formula  space group  case  theory  remark  result
amorphous InGaZnO4 (cooled at 270 K/ps)  -  Zn atom (bonded to 5 O; 2.65 Å from the defect) at interstitial H (charge +1; as a hydroxyl; nearest metals Ga at 2.6 Å, Zn at 2.7 Å, In at 2.7 Å, In at 3.0 Å and In at 3.0 Å)  HSE06 on r2SCAN geometries  such values missed their lab check; a learned potential made the glass; includes a lasting rearrangement of the glass  ⁶⁷Zn quadrupolar coupling constant C_Q 16.7 MHz
gas-phase reaction AuCl(vtms) → AuCl + SiMe3(vinyl)  -  vtms: vinyltrimethylsilane  a collision-limit estimate on PBE0-D3(BJ)  not checked against measurements  log10 of the upper-bound first-order rate constant (s⁻¹) in the high-pressure limit at 200 °C -5.7; log10 of the upper-bound first-order rate constant (s⁻¹) in the high-pressure limit at 300 °C -1.5; log10 of the upper-bound first-order rate constant (s⁻¹) in the high-pressure limit at 400 °C 1.4
4H-SiC  P63mc  As on Si's site next to interstitial O, 4H polytype, charge -1, Cs symmetry, local vibrational mode: the only one, mostly of atoms other than the defect's O, in a phonon gap  r²SCAN  its lab check passed, but had no case like this  harmonic vibrational frequency 644 cm^-1
GeS<sub>2</sub> with an amorphous structure  -  reaction S-S + HF → S-F + H-S of one molecule with one S-S bond, at one 2.06 Å bond picked for a low transition state, with the attacked S bonded to 2 S, and the leaving S to 1 S and 1 Ge at an angle of 96° to the bond  transition-state theory on r2SCAN+rVV10  not checked against measurements; a learned potential made the glass; other bonds change too; no tunnelling or back reaction  lg A at 900 °C (prefactor A in s⁻¹, incl. ZPVE contribution) 11.6